When H at the coincidence interface of Cu(111) with Al-terminated wurtzite AlN(0001) (most stable site, one solute atom per 0.72 nm², matched at 13:9 surface cells, rotated by 13.9°, AlN strained by -2.2% and -2.2%) is calculated with DFT-r2SCAN (remark: an idealized interface, with no sites tried inside the AlN), the nearest Al neighbor distance of the H solute is 1.78 angstrom and the Bader charge of the H solute is -0.60 e.

We ran r2SCAN+rVV10//rev-vdW-DF2 on single H atom on CoSi(100) terminated by both Co and Si, bearing 1.9 C5H5 per nm² (lateral cell area: 1.56 nm²) (remark: the same calculation in rev-vdW-DF2 missed its lab check on clean surfaces; the slab's lower magnetic state isn't used; the clean surface's cell may differ in width) and found that its E_ads − E_ads(clean surface), positive if weaker is -0.05 eV.

When a gain peak (mostly the O-H stretch of hydrogen-bonded OH bonded to two Hf; the lower in wavenumber of 2 such) in the infrared difference spectrum (after less before, reacting groups only, field normal to the surface, 20 cm-1 line width) of the step O-H* + MoO2Cl2 → O-MoO2Cl* + HCl on HfO2 (amorphous, surface OH: 6.7 nm⁻²) (A_cell = 1.2 nm²) is calculated with r2SCAN+rVV10 (remark: such values missed their lab check in r2SCAN+rVV10; one small patch, and a learned potential made the glass; the product may have lower forms), the harmonic frequency is 3585 cm⁻¹.

When an O atom (bonded to 4 Ga at 1.91 to 2.25 Å) in Ga2O3 in the amorphous state (no defects, quench #5) is calculated with LAK on r2SCAN geometries (remark: such values missed their lab check; a learned potential made the glass; the sign means little, as η is near 1), the oxygen-17 quadrupolar coupling C_Q is 2.10 MHz.

We ran HSE06 ΔSCF on r2SCAN+rVV10 geometries on an Al atom (in AlBr2; bonded to 2 Br, and to 3 O of the surface) of the adsorbed product of the step O-H* + AlBr3 → O-AlBr2* + HBr on hydroxylated α-Al2O3(0001), with 15.3 bridging OH per nm² (coverage 0.73 per nm²) (remark: its lab check passed, but had no case like this; the product may have lower forms) and found that its Al 2p3/2 core-level shift with respect to the substrate line is 1.17 eV.

We ran LAK on r2SCAN geometries on an O atom (bonded to 4 Zn; 3.20 Å from the defect) at interstitial H (charge -1; as H on metal; nearest metals Zn at 1.6 Å, Zn at 1.7 Å, Ga at 2.7 Å, Zn at 3.0 Å and Ga at 3.5 Å) in amorphous Ga-Zn-O with Ga:Zn = 1:2 (remark: such values missed their lab check; a learned potential made the glass; usually not the lowest form at this charge; includes a lasting rearrangement of the glass) and found that its oxygen-17 quadrupolar coupling C_Q is -1.14 MHz.

When [Ag(C3H3O4)(H2O)3] in water (tetrahedral, singlet, ligand bound by 1 carboxyl O, protonated at carboxyl O; ligand, in any protonation state: malonate) is calculated with B3LYP-D4/C-PCM with 12 explicit outer waters, the average Ag–O bond distance for coordinated carboxy groups is 2.309 angstrom, the average Ag–Ow bond distance is 2.499 angstrom, the number of H-bonds donated to outer-shell waters is 5 and the number of H-bonds accepted from outer-shell waters is 7.

When AgLaP2S6 monolayer, CuInP2S6 structure type (down-polarized, optimized from a polar initial structure) is calculated with DFT-r2SCAN (remark: not checked against measurements), the in-plane lattice parameter a is 6.447 angstrom, the thickness between the outermost atomic planes is 3.36 angstrom, the out-of-plane 2D polarisation (positive upwards) is -1.7 pC/m and the electrostatic potential jump across the slab, top minus bottom vacuum is -0.192 V.

We ran RPBE at r2SCAN's lattice on a Ca-on-Y substitution paired with a N-on-O substitution (Ca_Y–N_O) in cubic Y2O3 (charge +3, C1 symmetry, local vibrational mode: the 3rd highest of 3, mostly of atoms other than the defect's N) (remark: its lab check passed, but had no case like this) and found that its harmonic vibrational frequency is 668 cm⁻¹.

We ran rev-vdW-DF2//r2SCAN+rVV10 on the removal of one surface atom as Ta(g) on clean Ta(110) surface (A = 0.92 nm² per surface cell) (remark: not checked against measurements; an upper bound) and found that its energy cost of removal at the easiest site found, with any ligands abstracted from the surface is 9.70 eV.

We ran DFT-PBEsol on polar orthorhombic (Pca21) HfO2 with Al on 3.12% of the cation sites and H on 1.56% of the anion sites (stress-free, one quasi-random Hf31AlO63H cell, uniform polarization reversal with oxygen crossing the cation planes, through Pbcm) (remark: not checked against measurements) and found that its polarization switching barrier is 161.2 meV per formula unit, its total energy change on polarization reversal with the dopant configuration frozen is 16.7 meV per formula unit and its half of the polarisation reversal 2P_s along the c-axis is 70.2 μC/cm².

We ran DD-PBE0 on HSE06 geometries on a Mn-on-Ga substitution paired with an O-on-N substitution (Mn_Ga–O_N) in wurtzite GaN (P63mc, no. 186) (charge 0, spin 5/2, about Cs symmetry, nucleus: Ga with 4 N at 1.90 to 1.96 Å, 3.19 Å from the atom with the most spin, mean of 2 alike) (remark: the isotropic part lacks core polarization) and found that its gallium-69 contact hyperfine constant is 10.2 MHz and its axial hyperfine coupling constant b of ⁶⁹Ga (with A∥ = a + 2b) is 0.64 MHz.

When an O atom (bonded to 2 Ga and 1 Zn; 2.90 Å from the defect) at interstitial H (charge +1; as a hydroxyl; nearest metals Ga at 2.4 Å, Zn at 2.5 Å, Ga at 3.0 Å, Ga at 3.1 Å and Ga at 3.2 Å) in amorphous Ga-Zn-O with Ga:Zn = 5:1 is calculated with DFT-r2SCAN (remark: such values missed their lab check; a learned potential made the glass), the oxygen-17 quadrupolar coupling C_Q is 5.50 MHz and the ηQ is 0.12.

When the band of the bend of OH bonded to Si (mixed with the motion of the slab's own bonds; one mode per cell) at the reacting site after the step O-H* + (O)2HfCl2* → (O)3HfCl* + HCl (earlier: HfCl4 binds at O-H and loses Cl as HCl, then the grafted group loses Cl as HCl to another O-H) on SiO2 (amorphous, surface OH: 4.1 nm⁻²) (A_cell = 1.5 nm²) is calculated with r2SCAN+rVV10 (remark: one small patch, and a learned potential made the glass; the product may have lower forms; less sure, as it couples to atoms that were held), the contribution of the assigned motion to the band is 68 %.

We ran DFT-PBEsol on the band of the C-H stretch of CH3 bonded to N (the higher in wavenumber of 2 such; 2 modes per cell) at the reacting site after the step SiMe3* → SiMe2* + Me* (earlier: SiMe3(NMe2) dissociates at its bond to NMe2) on clean Ir(111) surface (A_cell = 1.0 nm²) (remark: not checked against measurements; the product may have lower forms) and found that its IR intensity per cell with the field normal to the surface is 18 km/mol.

We ran HISS on a vanadium-on-Mg substitution in periclase (MgO) (total spin moment of 1 μB in the +2 charge state and 2 μB in the +1 charge state) (remark: such values missed their lab check) and found that its emission FWHM at 0 K for electron capture in charge state +2 is 0.79 eV.

We ran DFT-r2SCAN on an O atom (bonded to 3 In and 1 Zn; 3.18 Å from the defect) at an O vacancy holding one H (charge -1; as H on metal; the missing O was bonded to 2 In and 1 Ga; nearest metals Ga at 2.0 Å, In at 2.4 Å, In at 2.4 Å, Zn at 3.1 Å and Ga at 3.1 Å) in non-crystalline In–Ga–Zn oxide with [In]:[Ga]:[Zn] = 2:1:3 (remark: such values missed their lab check; a learned potential made the glass; it may ionize in a larger cell; metals trap two of the electrons, and in HSE06 such forms are almost never as stable as charge +1; includes a lasting rearrangement of the glass) and found that its oxygen-17 quadrupolar coupling C_Q is -1.99 MHz and its ηQ is 0.52.

We ran LAK on r2SCAN geometries on an O atom (bonded to 1 In and 3 Zn; 3.08 Å from the defect) at an O vacancy with one H 3.6 Å away (charge -1; as H on metal; the missing O was bonded to 4 Zn; the metals nearest to the vacant site are Zn at 1.6 Å, In at 1.6 Å, Zn at 1.9 Å, Zn at 3.3 Å and Zn at 3.5 Å) in amorphous In-Ga-Zn oxide (In:Ga:Zn = 1:3:6) (remark: such values missed their lab check; a learned potential made the glass; metals trap two of the electrons, and in HSE06 such forms are almost never as stable as charge +1; the sign means little, as η is near 1) and found that its oxygen-17 quadrupolar coupling C_Q is 1.20 MHz.

We ran LC-ωPBE-D3(BJ)/SMD//B3LYP-D4 on Si–N bond scission in SiF3-N(CH3)2, a molecular model of SiCN, via acidic hydrolysis with H3O⁺ in water (3 additional explicit H₂O, etchant at 1 mol L⁻¹, associative reaction path) (remark: this method missed its lab check; ωB97M-V's Si-N barriers are far below those from measured etch rates) and found that its overall free-energy barrier ΔG‡ (25 °C, largest climb from the reactants or any earlier minimum, even an off-pathway one) is 63.3 kJ/mol and its lg(k/s⁻¹) per bond from Eyring theory at 25 °C and c(etchant) = 1 mol/L is 1.7.

We ran transition-state theory on rev-vdW-DF2//r2SCAN+rVV10 on the reaction AsH3(g) → AsH2* + H* (dissociative adsorption; AsH2 goes to the Ga atom and H to the P atom) at two bonded surface atoms (bare Ga and bare P) on clean GaAs (110) facet (lateral cell area of 1.35 nm²) (remark: r2SCAN+rVV10 missed its lab check on barriers; the saddle may be that of another motion) and found that its log10 of the rate in s⁻¹ per unoccupied site for gas-phase reactant at 1 Torr crossing the barrier at 400 °C is -0.6, its log10 of the rate in s⁻¹ per unoccupied site for gas-phase reactant at 1 Torr crossing the barrier at 550 °C is -0.1, its log10 of the rate in s⁻¹ per unoccupied site for gas-phase reactant at 1 Torr crossing the barrier at 700 °C is 0.2, its log k (base 10, s⁻¹) relative to an intermediate as the starting state, T = 400 °C is 5.2, its log k (base 10, s⁻¹) relative to an intermediate as the starting state, T = 550 °C is 6.5 and its log k (base 10, s⁻¹) relative to an intermediate as the starting state, T = 700 °C is 7.3.

When a Zn atom (bonded to 4 O; to 5 O without the defect; 3.48 Å from the defect) at an O vacancy holding two H (charge 0; as two H on metals; the missing O was bonded to 4 In; nearest metals In at 2.1 Å, In at 2.3 Å, In at 2.4 Å, In at 2.8 Å and Zn at 3.7 Å) in amorphous In-Zn-O with In:Zn = 2:1 is calculated with HSE06 on r2SCAN geometries (remark: such values missed their lab check; a learned potential made the glass), the nuclear quadrupole coupling constant C_Q of ⁶⁷Zn is 30.3 MHz.

We ran optB88-vdW//rev-vdW-DF2 on the reaction Si3H8* → SiH3SiH2* + SiH3* on Ru/Si-terminated CsCl-type RuSi(110) precovered with 2.1 tmm per nm² (0.97 nm² cell, tmm: trimethylenemethane) (remark: not checked against measurements; an adsorbate has partly split; it may split as it lands; a bond is so stretched that an adsorbate may be little more than its pieces) and found that its reaction energy E_rxn, non-interacting separate adsorbates is -0.51 eV.

When Si3H8 adsorbed on the O-precovered (12.9 nm⁻²), Si-terminated (112) surface of tetragonal WSi2 (lateral cell area: 1.24 nm²) is calculated with optB88-vdW//rev-vdW-DF2 (remark: the same calculation in rev-vdW-DF2 missed its lab check on clean surfaces; the surface itself rearranges; it may split as it lands; may include a further rebuilding of the surface), the Ead (negative = bound) is -0.94 eV and the E_ads − E_ads(clean surface), positive if weaker is -0.30 eV.

We ran DD-r2SCAN on Au on Si's site next to B on Si's site in diamond cubic Si (Fd-3m) (net spin 1 μB at charge +1 and 2 μB at charge 0) (remark: the spin is unsure; such values missed their lab check) and found that its emission FWHM at 0 K for electron capture in charge state +1 is 0.09 eV and its emission linewidth at 0 K for hole capture by the 0 charge state is 0.09 eV.